La5Sb3Br [P63/mcm], neutral La vacancy (8-fold site), 36-atom cell by DFT (PBEsol) => density of states within about 0.4 eV of the Fermi energy 0.755 states/eV per atom
ordered Sn₀.₄Si₀.₂Ge₀.₄ [P1], Snᵢ⁰, simulation box of 30 atoms by HSE06 hybrid DFT => density of states within about 0.4 eV of the Fermi energy 0.121 states/eV per atom
Ni3N [P6322], P substituting for N, 1 in 6 by HSE06 hybrid DFT => density of states within about 0.4 eV of the Fermi energy 0.358 states/eV per atom
Au1 Pt2 Zn7 [P3m1], Co_Pt (8-fold site), site fraction 1/6 by DFT (PBEsol) => density of states within about 0.4 eV of the Fermi energy 0.362 states/eV per atom
Zr2Si [I4/mcm] by WC => density of states within about 0.4 eV of the Fermi energy 0.619 states/eV per atom
In1 P1 Rh2 [Pmmn], Rh_In⁰, simulation box of 32 atoms by HSE06 hybrid DFT => density of states within about 0.4 eV of the Fermi energy 0.294 states/eV per atom
Ge2 Ir2 Th1 [Cmme], In_Ge (5-fold site), site fraction 1/12 by r2SCAN meta-GGA => density of states within about 0.4 eV of the Fermi energy 0.471 states/eV per atom
L12 PtCu₃, Ta_Pt, site fraction 1/8 by r2SCAN meta-GGA => density of states within about 0.4 eV of the Fermi energy 0.416 states/eV per atom
HfRhNi4 [F-43m], Ir substituting for Rh, 1 in 4 by DFT (PBEsol) => density of states within about 0.4 eV of the Fermi energy 1.387 states/eV per atom
S4 Ta1 W1 [Pmmn] by vdW-DF-C09 => density of states within about 0.4 eV of the Fermi energy 0.471 states/eV per atom
Al2 C5 Hf2 Ti2 [R3̄m], V_Hf⁰, simulation box of 33 atoms by HLE17 (remark: doubtful: the average over energy may be far from the value at the Fermi level itself, and can even change the other way) => density of states within about 0.4 eV of the Fermi energy 0.222 states/eV per atom
Al1 Mo5 Nb6 [C2/m], V_Mo⁰ (site 3 of 3), simulation box of 24 atoms by OFR2 => density of states within about 0.4 eV of the Fermi energy 0.738 states/eV per atom
Ge2 N1 Sc2 V2 [I4/mmm], Vac_Ge⁰, simulation box of 35 atoms by DFT (PBEsol) => density of states within about 0.4 eV of the Fermi energy 0.673 states/eV per atom
ordered TiPtCuIn₀.₅Al₀.₅ [P4̄m2], Nb_Ti (14-fold site), site fraction 1/8 by BEEF-vdW => density of states within about 0.4 eV of the Fermi energy 0.437 states/eV per atom
Au1 Ir5 [P2/m] by OFR2 => density of states within about 0.4 eV of the Fermi energy 1.218 states/eV per atom
B4 Co4 Fe3 Ni1 [Amm2] by HSE06 hybrid DFT => density of states within about 0.4 eV of the Fermi energy 0.294 states/eV per atom, spin polarization near the Fermi level -26.67 %, largest atomic spin magnetic moment 2.901 Bohr magnetons
Cu1 Fe2 Sc1 Zr2 [I4mm] by DFT (PBEsol) (remark: doubtful: the average over energy may be far from the value at the Fermi level itself, and can even change the other way) => density of states within about 0.4 eV of the Fermi energy 0.739 states/eV per atom
Ca1 O8 Ti4 [R3̄m], N_O (site 2 of 2), x_N = 3.12% by r2SCAN meta-GGA => density of states within about 0.4 eV of the Fermi energy 0.488 states/eV per atom
Hf1 Zn3 Zr12 [P4/mmm], V_Zr⁰ (site 2 of 5), simulation box of 32 atoms by optB88-vdW => density of states within about 0.4 eV of the Fermi energy 1.095 states/eV per atom
TiSn2TaS8, sheet by HSE06 hybrid DFT => density of states within about 0.4 eV of the Fermi energy 0.152 states/eV per atom
ordered LaAu₂In₀.₅Ga₁.₅ [P4̄m2], V_Au⁰ (site 3 of 3), simulation box of 30 atoms by r2SCAN meta-GGA => density of states within about 0.4 eV of the Fermi energy 0.529 states/eV per atom
In1 La1 Ru1 [P31m], La_Ru⁰ (next to 3 In and 6 La), simulation box of 27 atoms by r²SCAN+SOC => density of states within about 0.4 eV of the Fermi energy 0.705 states/eV per atom
Al3 Cu1 Si2 Zr3 [P31m], Pb_Al, site fraction 1/9 by N12 => density of states within about 0.4 eV of the Fermi energy 0.431 states/eV per atom
Cr1 S4 V2 [P1̄], Zr_V, site fraction 1/8 by v2-sregTM (remark: doubtful) => density of states within about 0.4 eV of the Fermi energy 0.476 states/eV per atom, spin polarization near the Fermi level -2.68 %, M_tot per cell 1.628 Bohr magnetons, largest atomic spin magnetic moment 2.538 Bohr magnetons